Computed values

gaseous BMe2(acac)⁺, doublet, cation of: (acetylacetonato)dimethylborane / ωB97X-D3(BJ) / O-B-O bond angle 114 °